Calculated properties

When Rb₂AgCrSe₄ (space group Fddd, no. 70) is calculated with r²SCAN+rVV10, the electrons per atom (filled shells, Rb 4p) is 6.0, the band centre from the Fermi level (filled shells, Rb 4p) is -10.81 eV, the electrons per atom (filled shells, Ag 4d) is 9.7, the band centre from the Fermi level (filled shells, Ag 4d) is -3.96 eV, the electrons per atom (filled shells, Cr 3d) is 5.0 and the band centre from the Fermi level (filled shells, Cr 3d) is -2.53 eV.
When C₁₅H₁₅ClCuN₃ (space group Cmc2₁, no. 36) is calculated with r²SCAN+rVV10, the electrons per atom (filled shells, N 2p) is 3.2, the band centre from the valence band top (filled shells, N 2p) is -5.37 eV, the electrons per atom (filled shells, H 1s) is 0.6, the band centre from the valence band top (filled shells, H 1s) is -6.74 eV, the electrons per atom (filled shells, Cu 3d) is 9.7 and the band centre from the valence band top (filled shells, Cu 3d) is -0.60 eV.